First-principles data

r2SCAN+rVV10 with HSE06 band edges run on F-43m AlSb(110) on R-3m RbSmSe2(10-14) (remark: 4f levels left out) finished: valence band step from RbSmSe2 to AlSb = 1.17 eV, conduction band step from RbSmSe2 to AlSb = 0.214 eV
r2SCAN+rVV10 with HSE06 band edges run on anti-Ruddlesden-Popper Ca4P2O(110)/cubic SrF2(110) finished: valence band step from SrF2 to Ca4P2O = 6.24 eV, conduction band step from SrF2 to Ca4P2O = -0.799 eV
r2SCAN+rVV10 with HSE06 band edges run on α-SeO2(100)/zircon-type ZrSiO4(110) finished: valence band step from ZrSiO4 to SeO2 = -0.199 eV, conduction band step from ZrSiO4 to SeO2 = -1.67 eV
r2SCAN+rVV10 with HSE06 band edges run on ilmenite-type CaSnO3(01-12)/hexagonal CaTa4O11(10-12) finished: valence band step from CaTa4O11 to CaSnO3 = 0.337 eV, conduction band step from CaTa4O11 to CaSnO3 = 0.188 eV
r2SCAN+rVV10 with HSE06 band edges run on tetragonal AgInSe2(110)/cubic CdS(110) finished: valence band step from CdS to AgInSe2 = 0.959 eV, conduction band step from CdS to AgInSe2 = -0.268 eV
r2SCAN+rVV10 with HSE06 band edges run on orthorhombic LaOS(110)/tetragonal CuInSe2(103) finished: valence band step from CuInSe2 to LaOS = 0.0424 eV, conduction band step from CuInSe2 to LaOS = 1.81 eV
r2SCAN+rVV10 with HSE06 band edges run on cubic RbI(100)/tetragonal SnO2(110) finished: valence band step from SnO2 to RbI = 1.37 eV, conduction band step from SnO2 to RbI = 3.13 eV
r2SCAN+rVV10 with HSE06 band edges run on cubic Ar(111)/rhombohedral GeSb2Te4(0001) finished: valence band step from GeSb2Te4 to Ar = -6.37 eV, conduction band step from GeSb2Te4 to Ar = 3.81 eV
r2SCAN+rVV10 with HSE06 band edges run on orthorhombic BaSiN2(010)/trigonal SrMg2Bi2(10-11) finished: valence band step from SrMg2Bi2 to BaSiN2 = -1.45 eV, conduction band step from SrMg2Bi2 to BaSiN2 = 2.13 eV
r2SCAN+rVV10 with HSE06 band edges run on rhombohedral KNdS2(10-14)/cubic SrTiO3(100) (remark: 4f levels left out) finished: valence band step from SrTiO3 to KNdS2 = 1.47 eV, conduction band step from SrTiO3 to KNdS2 = 1.21 eV
r2SCAN+rVV10 with HSE06 band edges run on Pmc21 AlInN2(010) [wurtzite (10-10)] on P63mc ZnO(0001)A, fit 3 finished: valence band step from ZnO to AlInN2 = 0.716 eV, conduction band step from ZnO to AlInN2 = 0.710 eV
r2SCAN+rVV10 with HSE06 band edges run on tetragonal CuGaS2(110)/cubic BaF2(110) finished: valence band step from BaF2 to CuGaS2 = 3.96 eV, conduction band step from BaF2 to CuGaS2 = -2.69 eV
r2SCAN+rVV10 with HSE06 band edges run on trigonal La2O3(0001)/hexagonal CaIn2P2(0001) finished: valence band step from CaIn2P2 to La2O3 = -2.74 eV, conduction band step from CaIn2P2 to La2O3 = 1.39 eV
r2SCAN+rVV10 with HSE06 band edges run on tetragonal SrWO4(101)/tetragonal CuInS2(101) finished: valence band step from CuInS2 to SrWO4 = -2.71 eV, conduction band step from CuInS2 to SrWO4 = 2.05 eV
r2SCAN+rVV10 with HSE06 band edges run on cubic GaP(110)/tetragonal RbAgO(110) finished: valence band step from RbAgO to GaP = -0.0206 eV, conduction band step from RbAgO to GaP = -0.689 eV
r2SCAN+rVV10 with HSE06 band edges run on rhombohedral KYS2(0001)/cubic GaAs(111)A, lattice match 3 finished: valence band step from GaAs to KYS2 = 0.531 eV, conduction band step from GaAs to KYS2 = 2.48 eV
r2SCAN+rVV10 with HSE06 band edges run on F-43m InSb(110) on P-3m1 ZrSe2(0001) finished: valence band step from ZrSe2 to InSb = 0.783 eV, conduction band step from ZrSe2 to InSb = 0.0263 eV
r2SCAN+rVV10 with HSE06 band edges run on tetragonal AlGaAs2(100) [zincblende (110)]/cubic SrF2(110) finished: valence band step from SrF2 to AlGaAs2 = 6.09 eV, conduction band step from SrF2 to AlGaAs2 = -1.23 eV
r2SCAN+rVV10 with HSE06 band edges run on P63/mmc WSe2(0001) on I4/mcm TlInSe2(110) finished: valence band step from TlInSe2 to WSe2 = -0.507 eV, conduction band step from TlInSe2 to WSe2 = -0.0401 eV
r2SCAN+rVV10 with HSE06 band edges run on P42/mnm SnO2(110) on Pn-3m SiC2N4(100), fit 2 finished: valence band step from SiC2N4 to SnO2 = -1.70 eV, conduction band step from SiC2N4 to SnO2 = -4.41 eV
r2SCAN+rVV10 with HSE06 band edges run on hexagonal MoTe2(0001)/rhombohedral Al2O3(0001) finished: valence band step from Al2O3 to MoTe2 = 2.04 eV, conduction band step from Al2O3 to MoTe2 = -4.95 eV
r2SCAN+rVV10 with HSE06 band edges run on P-4m2 Ga2AsP(112) [zincblende (110)] on F-43m ScPtSb(110) finished: valence band step from ScPtSb to Ga2AsP = -0.932 eV, conduction band step from ScPtSb to Ga2AsP = 0.0508 eV
r2SCAN+rVV10 with HSE06 band edges run on P43212 ZnP2(001) on I41/a CaMoO4(001) finished: valence band step from CaMoO4 to ZnP2 = 3.54 eV, conduction band step from CaMoO4 to ZnP2 = 0.850 eV
r2SCAN+rVV10 with HSE06 band edges run on monoclinic LaNbO4(22-1)/rhombohedral RbLuS2(0001) finished: valence band step from RbLuS2 to LaNbO4 = -4.53 eV, conduction band step from RbLuS2 to LaNbO4 = -2.50 eV